Simulation summary

At the harmonic transition-state theory on RPBE//rev-vdW-DF2 level, the reaction of adsorbed cyclopentadienyl to give adsorbed CHCHCHCHCH on the (111) surface of nickel shows a lg(k_fwd/s⁻¹) at 200 °C of 2.4, a lg(k_fwd/s⁻¹) at 300 °C of 4.2, a lg(k_fwd/s⁻¹) at 400 °C of 5.4 and a log₁₀ of the backward rate constant kb (s⁻¹) at 300 °C of 9.9.
According to harmonic transition-state theory on RPBE//rev-vdW-DF2, MoO(NH)Cl3* dissociation to MoOCl3* + NH* on β-Mo2N(001) (Mo/N termination) has a lg(k_fwd/s⁻¹) at 200 °C of 2.3, a lg(k_fwd/s⁻¹) at 300 °C of 4.2, a lg(k_fwd/s⁻¹) at 400 °C of 5.6 and a base-10 logarithm of the per-site reverse rate constant in s⁻¹ at 300 °C and unit coverages of 0.7.
According to harmonic transition-state theory on optB88-vdW//rev-vdW-DF2, the H-transfer step from adsorbed AlH2 to the Ru(0001) surface, AlH2* → AlH* + H* (remark: the same calculation in rev-vdW-DF2 missed its lab check on barriers) has a lg(k_fwd/s⁻¹) at 200 °C of 13.0, a lg(k_fwd/s⁻¹) at 300 °C of 13.1, a lg(k_fwd/s⁻¹) at 400 °C of 13.1 and a base-10 logarithm of the per-site reverse rate constant in s⁻¹ at 300 °C and unit coverages of 13.0.
At the harmonic transition-state theory on RPBE//rev-vdW-DF2 level, I atom transfer from adsorbed SiH2I to the Si-terminated C54-TiSi2(111) surface, leaving SiH2* shows a lg(k_fwd/s⁻¹) at 200 °C of 11.9, a lg(k_fwd/s⁻¹) at 300 °C of 11.9, a lg(k_fwd/s⁻¹) at 400 °C of 12.0 and a base-10 logarithm of the per-site reverse rate constant in s⁻¹ at 300 °C and unit coverages of 10.7.
At the harmonic transition-state theory on rev-vdW-DF2 level, the reaction Ir(MeCp)(cod)* → Ir(cod)* + (MeCp)* on Ir(111) (cod: 1,5-cyclooctadiene) (remark: this method missed its lab check on barriers; the saddle is mainly another motion than the bond's breaking) shows a lg(k_fwd/s⁻¹) at 200 °C of 3.9, a lg(k_fwd/s⁻¹) at 300 °C of 5.6, a lg(k_fwd/s⁻¹) at 400 °C of 6.8, a base-10 logarithm of the per-site reverse rate constant in s⁻¹ at 300 °C and unit coverages of -18.3 and a log10 of the reactive sticking coefficient at 300 °C of -1.0.
According to harmonic transition-state theory on RPBE//rev-vdW-DF2, adsorbed TiCl4 + adsorbed H → adsorbed TiCl3 + adsorbed HCl on Al-terminated Al3Ti(110) has a log10 of the site-normalized forward rate constant in s⁻¹ at unit coverages, 200 °C of -3.3, a log10 of the site-normalized forward rate constant in s⁻¹ at unit coverages, 300 °C of -0.2, a log10 of the site-normalized forward rate constant in s⁻¹ at unit coverages, 400 °C of 1.9 and a base-10 logarithm of the per-site reverse rate constant in s⁻¹ at 300 °C and unit coverages of 8.7.
At the harmonic transition-state theory on rev-vdW-DF2 level, the reaction cyclo[C(CH3)CH2CH2CH2CH2]* → cyclo[C(CH3)CH2CH2CH2CH]* + H* on Rh(211) (remark: this method missed its lab check on barriers) shows a lg(k_fwd/s⁻¹) at 200 °C of 13.0, a lg(k_fwd/s⁻¹) at 300 °C of 13.1, a lg(k_fwd/s⁻¹) at 400 °C of 13.1 and a base-10 logarithm of the per-site reverse rate constant in s⁻¹ at 300 °C and unit coverages of 6.5.
According to harmonic transition-state theory on RPBE//rev-vdW-DF2, Br* + Si3H8* → HBr* + SiH3SiH2SiH2* on Si-terminated tetragonal MoSi2(112) has a log10 of the site-normalized forward rate constant in s⁻¹ at unit coverages, 200 °C of -3.4, a log10 of the site-normalized forward rate constant in s⁻¹ at unit coverages, 300 °C of -0.7, a log10 of the site-normalized forward rate constant in s⁻¹ at unit coverages, 400 °C of 1.2 and a base-10 logarithm of the per-site reverse rate constant in s⁻¹ at 300 °C and unit coverages of 4.9.